Computed values

Calculations on RhPO$_4$ (space group Pnma, #62) with r2SCAN yield a calculated density of 5.08 g/cm³, an energy above the convex hull of competing phases of 11 meV per atom and a cohesive energy per atom of 5.07 eV/atom. Calculations on Ba$_5$PtAuAl$_{18}$ (space group P$\bar{1}$, #2) with r2SCAN yield a magnetic moment per atom of 0.0 μ_B/atom. With the study of a defect (r²SCAN, against HSE06's band edges), we obtain for a P$_\text{S}$ center in YAgS$_2$ (space group Pnma, #62) an energy of formation of the defect with the Fermi energy at the gap centre, in the growth limit that favours it of 1.23 eV. Calculations on NaLi$_5$BeTe$_4$ (space group C2/c, #15) with optB86b-vdW yield a calculated E$_g$ of 2.3 eV. With r2SCAN, we obtain for Pb(CO3)2 (space group R-3) a ΔE$_f$ of -1.2 eV/atom. Calculations on Na$_5$TlO$_4$ (space group Pbca, #61) with r2SCAN yield a compression modulus of 52 GPa. Calculations on TaAu$_2$ (space group P4/nmm, #129) with r2SCAN yield a calculated density of 18.10 g/cm³, an energy above the convex hull of competing phases of -2 meV per atom, a cohesive energy per atom of 5.03 eV/atom and a total DOS at the Fermi energy of 0.35 per eV per atom. With r²SCAN+rVV10, we obtain for Pb$_2$Ta$_2$O$_7$ (space group Cmc2$_1$, #36) a compression modulus of 109 GPa.